Simulation summary

Q: What does PBEsol on HSE06 geometries give for the F–La complex (F_O–La_Al) in alpha-alumina (charge 0, spin 1/2, about C1 symmetry, nucleus: Al with 5 O at 1.81 to 2.03 Å, with the most spin) (remark: this charge is never the stable one)?
A: The quadrupole coupling eQVzz/h of ²⁷Al is -9.41 MHz and the net spin on the atom (in its Voronoi cell) is 0.298 electrons.

Task: estimate the hybrid DFT (HSE06) result for the Sc–Si complex (Sc_Al–Si_Al) in wurtzite aluminum nitride in P6₃mc, hexagonal (charge 0, spin 1/2, about C1 symmetry, nucleus: Al with 4 N at 1.87 to 1.90 Å, 5.32 Å from the atom with the most spin) (remark: the sign means little, as η is near 1).
Answer: quadrupole coupling eQVzz/h of ²⁷Al 2.08 MHz and field-gradient asymmetry η 0.92